Computed values

Q: What does PBEsol on HSE06 geometries give for Sb_Ga in 3C-GaP (charge -1, spin 1/2, about C3v symmetry, nucleus: P with 4 Ga at 2.34 to 2.36 Å, 5.51 Å from the atom with the most spin, mean of 3 alike)?
A: The spin density integrated over the atom's Voronoi cell is 0.010 electrons.

Task: estimate the r2SCAN on HSE06 geometries result for N_As–H_i in zincblende GaAs (F-43m, No. 216) (charge 0, spin 1/2, about C3v symmetry, nucleus: Ga with 1 H at 2.19 Å and 3 As at 2.43 Å, with the most spin).
Answer: spin density integrated over the atom's Voronoi cell 0.305 electrons

Task: estimate the PBEsol on HSE06 geometries result for Pt_Si in 3C-SiC (F-43m, No. 216) (3C polytype, charge +1, spin 1/2, about C1 symmetry, nucleus: Si with 4 C at 1.86 to 1.88 Å, 3.12 Å from the atom with the most spin).
Answer: spin density integrated over the atom's Voronoi cell 0.018 electrons

Task: estimate the PBEsol on HSE06 geometries result for In on Hf's site next to S on O's site in monoclinic HfO2 (P21/c) (charge 0, spin 1/2, on the O site with 3 Hf at a mean 2.08 Å, about C1 symmetry, nucleus: Hf with 6 O at 2.07 to 2.19 Å and 1 S at 2.46 Å, 2.46 Å from the atom with the most spin) (remark: this charge is never the stable one).
Answer: spin density integrated over the atom's Voronoi cell 0.003 electrons